{"compound": "C₄H₁₂CuN₂O₄", "space_group": "P2₁/c, #14", "system": "at 1 GPa", "method": "optB86b-vdW+U", "remark": "doubtful", "electron effective mass [electron masses]": 5.22}
{"compound": "Ba1 Ge1 Ir1 O6", "space_group": "P312, #149", "system": "biaxially strained by +2% in the (0001) plane", "method": "r2SCAN", "lattice constant a [Å]": 5.230, "lattice constant c [Å]": 5.686, "density [g/cm³]": 6.141, "mean distance to the nearest neighbour [Å]": 2.013, "shortest distance from Ba to its first shell of neighbours [Å]": 2.692, "longest distance from Ba to its first shell of neighbours [Å]": 2.692}
{"compound": "anatase TiO2", "space_group": "I41/amd", "system": "+1.12% shear strain between [001] and [100]", "method": "GFN1-xTB (tight binding)", "energy relative to the unstrained cell [meV/atom]": 0.148, "shear stress [GPa]": 0.451}
{"compound": "In4Al2Sb3As3", "space_group": "P-4m2", "system": "-2.4% biaxial strain in the (001) plane", "method": "r2SCAN", "median energy of the optical transitions [eV]": 3.856, "energy relative to the unstrained cell [meV/atom]": 9.037, "mean in-plane stress, positive in tension [GPa]": -2.069}